First-principles data

Task: estimate the r2SCAN result for B substituting for Si at the metastable form of the coincidence interface of tetragonal MoSi2(110) with O-terminated α-quartz SiO2(0001) (lowest-energy site, one solute atom per 1.59 nm², 9:7 surface unit cell match, twist angle 19°, SiO₂ strain 4.4% and 4%) (remark: an idealized interface, with no sites tried inside the SiO2; the partner has distorted; the clean interface may be only metastable; the host has moments that may be an artifact).
Answer: smallest B-O spacing around the B solute 1.30 angstrom, Bader charge of solute B 0.79 e and Voronoi volume VV of solute B 15.9 Å^3